crystal; space group; case; functional; remark; result
In2AlSbAs2; P3m1; -0.8% (0001) biaxial strain; PET-OMat-S+D3(BJ) (machine-learned potential); without LO-TO splitting; highest zone-center phonon frequency 345 cm⁻¹
DyYN2; P4/mmm; -; PBEsol; -; "density 8.193 g/cm³; mean distance to the nearest neighbour 2.418 Å; lattice constant a 3.422 Å; lattice constant c 4.836 Å; mean distance from the Dy site to its 6 nearest neighbours 2.419 Å"